According to r²SCAN, a complex of a Li interstitial defect and a Fe atom occupying a Ga lattice site (Li_i–Fe_Ga) in β-Ga2O3 (minimum-energy configuration at every charge state) (remark: the pair may not be bound; the supercell may bias an open shell's anisotropy; not checked against measurements) has a biaxial strain coefficient of the formation energy ((001) plane, tensile strain positive) in charge state +2, Fermi energy at the valence-band maximum of -128 meV/% and a ∂E_form/∂ε for [100] uniaxial loading with free lateral relaxation, tensile strain positive, charge +2, Fermi energy at the VBM of -62 meV/%.
At the HSE06 on r2SCAN geometries level, an O atom (bonded to 2 Ga and 1 Zn; 2.78 Å from the defect) at interstitial H (charge -1; as a hydroxyl; nearest metals Zn at 2.3 Å, Zn at 2.5 Å, Zn at 2.5 Å, Zn at 2.6 Å and Ga at 2.9 Å) in amorphous mixed oxide of indium, gallium and zinc in the atomic proportions 1:1:4 (remark: such values missed their lab check; a learned potential made the glass; it may ionize in a larger cell; metals trap two of the electrons, and in HSE06 such forms are almost never as stable as charge +1; includes a lasting rearrangement of the glass) shows a ¹⁷O NMR quadrupolar coupling parameter C_Q of 5.49 MHz.